Computed values

## reaction Si2H6* → 2 SiH3* on Ni/Si-terminated NiSi(111) precovered with 1.7 CH2CHCH2 per nm², simulation cell of 1.16 nm² in the surface plane
rev-vdW-DF2 results
remark: this method missed its lab check on clean surfaces' barriers; the saddle has no imaginary mode on a rigid slab; the surface itself rearranges; an earlier saddle may be higher
E_a,rev (from separately adsorbed products): 1.47 eV
transition-state energy referenced to the vapour-phase reactant: -0.38 eV

## clean Si0.5Ge0.5(001)-(2×1) surface of a layer commensurate with the silicon lattice (−2.0% in-plane strain), reaction BH3(g) → BH2* + H* (dissociative adsorption; BH2 goes to the Ge atom and H to the Si atom) at the two atoms of one dimer (bare Si and bare Ge), 2.36 nm² slab cell
HSE06-D3(BJ)//r2SCAN+rVV10 results
remark: not checked against measurements; one random arrangement of the alloy
energy of adsorption before reaction, with negative values for bound states: -1.74 eV

## reaction Si2H6* → 2 SiH3* on Si-terminated PtSi(011) (axes b < a < c) precovered with 5.1 F per nm², simulation cell of 1.58 nm² in the surface plane
harmonic transition-state theory on rev-vdW-DF2 results
remark: this method missed its lab check on clean surfaces' barriers; it may split as it lands; only an estimate, as no saddle converged
log10 k_fwd (s⁻¹) at 200 °C: -7.8
log10 k_fwd (s⁻¹) at 300 °C: -4.2
log10 k_fwd (s⁻¹) at 400 °C: -1.7

## cyclo[CH2CH2CH2CH2CH2CH2CH2CH2]* → cyclo[CH2CH2CH2CH2CH2CH2CH2CH]* + H* on Rh(100)
RPBE//rev-vdW-DF2 results
remark: the reactant is unbound in this method, so this means little
activation barrier relative to the adsorbed reactant: 0.73 eV

## aqueous cleavage of the Si-O bond of Si(OH)3-OGe(OH)3 (a cluster model of SiGe's oxide) by HF with H3PO4, with 3 extra water molecules treated explicitly, 1 mol L⁻¹ preassembled etchant, via an associative pathway
ωB97M-V/C-PCM//B3LYP-D4 results
remark: this method missed its lab check
free energy of the pre-reaction complex with respect to the isolated reactants at 25 °C: 25.1 kJ mol⁻¹
Gibbs free energy of the first transition state (Si-F bond formation and H transfer) relative to the separated reactants at 25 °C: 75.0 kJ mol⁻¹
ΔG for forming the first intermediate, an adduct, from the separate reactants at 25 °C: 39.0 kJ mol⁻¹
Gibbs free energy of the second transition state (H transfer) relative to the separated reactants at 25 °C: 50.2 kJ mol⁻¹
ΔG(separated reactants → adduct Int2) at 25 °C: 22.8 kJ mol⁻¹
Gibbs energy ΔG of the Si–O bond-breaking transition state TS3 at 25 °C referenced to infinitely separated reactants: 28.0 kJ mol⁻¹

## bare RuAl(110), ordered monolayer of the thiol C4H10S (R-SH → RS* + ½ H2, R = butyl), 3.19 molecules per nm², 2 per cell
optB88-vdW on rev-vdW-DF2 geometries results
remark: not checked against measurements; r2SCAN+rVV10's magnetism here may be an artefact
grafting energy per molecule from the vapour onto the ungrafted surface (favourable when negative): -2.45 eV

## O vacancy near the polar 4H-SiC/SiO2 interfaces (model 3), 1.9 Å into the amorphous SiO2 from interface 1, the Si face, (0001), of 4H-SiC against SiO2, total charge 0, reaction: Si-Si + H2 → Si-H + H-Si
RPBE results
remark: one path at one site in one model; the reactants have a lower arrangement; not checked against measurements
forward activation energy: 1.75 eV
E_FS − E_IS: -0.53 eV

## a-InGaZnO4 (low density, 4.75 g/cc), Zn atom (bonded to 4 O; 3.06 Å from the defect) at an O vacancy holding one H (charge +1; as H on metal; the missing O was bonded to 2 In and 1 Ga; nearest metals Ga at 1.7 Å, In at 2.2 Å, In at 2.3 Å, Ga at 3.0 Å and Zn at 3.1 Å)
LAK on r2SCAN geometries results
remark: such values missed their lab check; a learned potential made the glass
⁶⁷Zn quadrupole coupling constant (C_Q): 27.0 MHz

## amorphous In-Ga-Zn oxide (In:Ga:Zn = 4:1:1), Zn atom (bonded to 4 O; 3.46 Å from the defect) at an O vacancy (charge +2; the missing O was bonded to 2 In, 1 Ga and 1 Zn; nearest metals Zn at 2.2 Å, Ga at 2.3 Å, In at 2.5 Å, In at 2.5 Å and Ga at 3.2 Å)
r2SCAN results
remark: such values missed their lab check; a learned potential made the glass; includes a lasting rearrangement of the glass
⁶⁷Zn quadrupole coupling constant (C_Q): -13.2 MHz
EFG asymmetry parameter η: 0.45

## unsupported 6-cation-layer (001) slab cleaved from ferroelectric o-HfO2 (Pca21), c-axis polarization, (1×2) surface cell, passivated with 2 OH⁻ at the positive polar face and 2 H⁺ at the negative polar face, 1 Nb on Hf sites plus 1 N on O sites in a 52 Å² cell, dopants in the top cation layer at the negative polar face
r2SCAN on r2SCAN+rVV10 geometries results
remark: not checked against measurements; sensitive to the arrangement of H
doping-induced change in the vacuum level difference (positive polar surface minus negative polar surface): -1.11 eV

## beta-trisilicon tetranitride in P63/m, #176, carbon substitutional on silicon complexed with a titanium substitutional on silicon (C_{Si}–Ti_{Si}), charge 0, atom: C with 4 N at 1.47 to 1.55 Å, part of the defect
r2SCAN ΔSCF results
remark: such values missed their lab check
C 1s binding energy minus that of carbon substituting for silicon in charge state 0: -0.15 eV
C 1s initial-state CLS vs. C_Si (q = 0): -0.17 eV
final-state screening term in ΔE_B(C 1s) relative to C_Si(q = 0): 0.02 eV

## exit-channel complex of the gas-phase Ta(CH3)3Cl2 + Zn(C2H5)2 → Ta(C2H5)(CH3)2Cl2 + Zn(C2H5)(CH3) ligand exchange, spin singlet
ωB97M-V//ωB97X-D3(BJ) results
remark: not checked against measurements
enthalpy relative to the separated reactants at 298 K: -31.9 kJ mol⁻¹

## BAs (F-43m) with C on 3.12% of the As sites (1.1×10²¹ cm⁻³), periodic array of neutral dopants, at the undoped r2SCAN lattice
r2SCAN results
remark: not checked against measurements
average relative lattice constant change expected on relaxing the supercell: -0.631 %
Δa/a per unit doping concentration: -5.53 Å³
calculated bandgap variation arising from impurity-induced lattice strain alone: -0.020 eV

## intermediate in the aqueous cleavage of the Si-Si bond of Si(SiH3)F2-SiH3 (a cluster model of silicon) by water, 2 further explicit waters, in pure water, associative path; at this point: adduct
B3LYP-D4/C-PCM results
d(Si–Si) for the bond to the leaving group: 2.355 Å
Si-O bond length (entering group): 1.723 Å
bond angle between the newly attached and departing groups: 117 °

## amorphous InGaZnO_x (In/Ga/Zn molar ratio 2/1/2), O atom (bonded to 1 In, 1 Ga and 1 Zn; 2.99 Å from the defect) at two interstitial H from a split H2 (charge 0; as one H on metal and a hydroxyl; the metals nearest to either H are Zn at 1.6 Å, In at 2.7 Å, In at 2.8 Å, Zn at 2.8 Å and In at 3.1 Å)
r2SCAN results
remark: not checked against measurements; a learned potential made the glass; with the core hole its sign may differ
O 1s BE shift (initial state only) vs. mean O BE of the defect-free film: -0.34 eV
defect-induced initial-state shift in the O 1s binding energy of the same atom: 0.20 eV

## an As dangling bond (backed by one As, one Ga and one In) near the interface of Al2O3 on As-terminated In0.5Ga0.5As(001), 1.3 Å into the In0.5Ga0.5As from interface 1, the upper As-terminated (001) face of In0.5Ga0.5As against Al2O3, total charge 0, reaction: among the atoms of As-H + HCl, a step that breaks As-H and As-H and forms H-H
r2SCAN results
remark: one path at one site in one model; a more direct path may be much lower; not checked against measurements
forward activation energy: 1.83 eV
backward barrier: 1.05 eV

## the gas-phase ion-pair formation e⁻ + Si(nBu)F3 → SiF3⁻ + nBu⁺ (rearranged) + e⁻
CCSD(T)//ωB97X-D3(BJ) results
remark: not checked against measurements
0 K thermochemical limit for the reaction: 8.99 eV

## HfZrO4 (hafnium zirconate) in Pc, #7, silicon substitutional on hafnium complexed with the oxygen self-interstitial (Si_{Hf}–O_{i}), polar orthorhombic phase, Hf and Zr in alternate (001) planes, charge -1, spin 1/2, about C1 symmetry, nucleus: Hf with 7 O at 2.04 to 2.22 Å, 3.42 Å from the atom with the most spin
DD-PBE0 on HSE06 geometries results
remark: this charge is never the stable one
net spin within the atom's Voronoi cell: 0.004 electrons

## amorphous Ga-Zn-O with Ga:Zn = 5:1, Ga atom (bonded to 4 O; 2.89 Å from the defect) at an O vacancy (charge 0; the missing O was bonded to 2 Ga and 1 Zn; nearest metals Ga at 1.6 Å, Ga at 1.6 Å, Zn at 2.3 Å, Ga at 2.9 Å and Ga at 3.2 Å)
r2SCAN results
remark: such values missed their lab check; a learned potential made the glass
⁷¹Ga C_Q: 17.0 MHz
EFG asymmetry parameter η: 0.46

## amorphous In-Zn-O with In:Zn = 2:1, Zn atom (bonded to 4 O at 1.90 to 2.05 Å), quenched structure 5, no defects
r2SCAN with semicore states results
remark: such values missed their lab check; a learned potential made the glass
⁶⁷Zn quadrupole coupling constant (C_Q): -12.7 MHz

## clean TiN(100) slab, etch step *NH2 + *NH → *N + NH3(g) (NH3 forming from NH2 and a neighbouring NH; once the site has reacted with 3 HF), lateral cell area of 1.16 nm²
RPBE//r2SCAN+rVV10 results
remark: not checked against measurements; a better way to the gas may need less; its electronic state is in doubt; the reference surface relaxed to a lower form
desorption energy of the volatile product: 0.91 eV

## aqueous Si-O scission with H3PO4 as the etching species (Si(OSiH3)(OH)2-OSiH3 cluster for SiO2), 6 additional explicit H₂O, etchant at 1 mol L⁻¹, associative reaction path
ωB97M-V/C-PCM//B3LYP-D4 results
remark: this method missed its lab check; the change with temperature is unreliable
log10 of the Eyring rate constant per bond (s⁻¹) at 80 °C and 1 M etchant: -1.0
log10 of the Eyring rate constant per bond (s⁻¹) at 160 °C and 1 M etchant: -0.6

## hexagonal Ge3N4 (trigermanium tetranitride) in P63/m, #176, β-Si3N4 type, pure shear stress on the (01-10) plane in the [0001] direction
r2SCAN results
relative volume change at 21% shear strain: -1.6 %
relative volume change at 22.8% shear strain: -2.0 %

## one Se atom on free-standing monolayer h-BN with a 21.8° tilt boundary of pentagons and heptagons, with B-B bonds, the relaxed defect's two sides differ, and one is called the upper
transition-state theory on rev-vdW-DF2 on r2SCAN+rVV10 geometries results
remark: not checked against measurements; bonds of the sheet break open; the atom probably desorbs more easily than it passes; rough, by a factor of ten or more; no tunnelling
log10 of the rate of crossing the barrier through the sheet in s⁻¹, from where it lands from above, 25 °C: -79.8
log10 of the rate of crossing the barrier through the sheet in s⁻¹, from where it lands from above, 400 °C: -28.5

## CoH(PF3)4* ⟶ CoH(PF3)3* + PF3* on Co/Si-terminated CoSi(100) with an Cl areal density of 6.4 atoms per nm², simulation cell of 1.56 nm² in the surface plane
rev-vdW-DF2 results
remark: this method missed its lab check on clean surfaces' barriers; the clean surface's value is doubtful
change in transition-state energy from the clean surface, with both energies relative to the gas: 1.10 eV

## Si2N2O in Cmc21, Al on Si's site next to P on Si's site, charge 0
r2SCAN results
Bader charge on a single O atom at 0.5 Å from the defect centre: -1.58 e
mean QTAIM charge q(N) of 2 atoms 2.5 Å from the centre of the defect: -2.24 e
Bader charge on a single N atom at 2.6 Å from the defect centre: -2.31 e
Bader charge on a single N atom at 2.7 Å from the defect centre: -2.31 e
Bader charge on a single N atom at 2.9 Å from the defect centre: -2.24 e
Bader charge on a single N atom at 3.0 Å from the defect centre: -2.31 e

## bare Ge(100) p(2×2) surface with tilted dimers, surface Ge atom (bonded to 3 Ge, and to Al of the adsorbate; 0.2 Å below the adsorbate-free surface's top heavy atom; one of 2 alike) beside the adsorbed product of the step AlMe3 → AlMe2* + Me*, adsorption density 0.78 nm⁻²
r2SCAN+rVV10 results
remark: the product may have lower forms
min. Ge-Ge bond distance: 2.48 Å
maximum Ge–Ge bond length: 2.52 Å
Ge–Al bond length to the adsorbate: 2.60 Å

## amorphous In-Ga-Zn oxide (In:Ga:Zn = 1:1:4), O atom (bonded to 1 Ga and 2 Zn; 2.89 Å from the defect) (the higher in coupling of 2 such) at interstitial H (charge -1; as H on metal; nearest metals Zn at 1.6 Å, Ga at 2.2 Å, Ga at 2.6 Å, Ga at 3.0 Å and Zn at 3.1 Å)
HSE06 on r2SCAN geometries results
remark: such values missed their lab check; a learned potential made the glass; usually not the lowest form at this charge; includes a lasting rearrangement of the glass
NQCC C_Q for ¹⁷O: 4.86 MHz

## Ir(Me-amd)(CO)2* → Ir(CH3NC(CH3)NCH2)(CO)2* + H* on Ir(111) with 7.4 O nm⁻² preadsorbed, 1.61 nm² cell, Me-amd: N,N'-dimethylacetamidinate
r2SCAN+rVV10//rev-vdW-DF2 results
remark: the same calculation in rev-vdW-DF2 missed its lab check on clean surfaces' barriers
activation barrier relative to the adsorbed reactant: 0.77 eV
transition-state energy referenced to the vapour-phase reactant: -2.23 eV
change in transition-state energy from the clean surface, with both energies relative to the gas: 1.33 eV

## amorphous InGaZnO_x (In/Ga/Zn molar ratio 5/1/3), O atom (bonded to 1 In and 3 Zn; 3.43 Å from the defect) at an O vacancy with one H 3.0 Å away (charge -1; as H on metal; the missing O was bonded to 1 Ga and 2 Zn; the metals nearest to the vacant site are Ga at 1.6 Å, Zn at 1.7 Å, Zn at 2.0 Å, Zn at 3.0 Å and Zn at 3.2 Å)
LAK on r2SCAN geometries results
remark: such values missed their lab check; a learned potential made the glass; it may ionize in a larger cell; metals trap two of the electrons, and in HSE06 such forms are almost never as stable as charge +1
NQCC C_Q for ¹⁷O: -4.35 MHz

## amorphous In-Ga-O with In:Ga = 2:1, O atom (bonded to 3 In and 1 Ga; 3.31 Å from the defect) at an O vacancy (charge +2; the missing O was bonded to 2 In and 1 Ga; nearest metals In at 2.2 Å, In at 2.2 Å, Ga at 2.9 Å, In at 3.1 Å and Ga at 3.2 Å)
LAK on r2SCAN geometries results
remark: such values missed their lab check; a learned potential made the glass; the sign means little, as η is near 1
NQCC C_Q for ¹⁷O: -2.22 MHz

## the gas-phase dissociative ionization e⁻ + NbF5(NH3) → NbF4(NH3)⁺ + F + 2 e⁻
CCSD(T)//ωB97X-D3(BJ) results
remark: not checked against measurements
0 K thermochemical limit for the reaction: 12.66 eV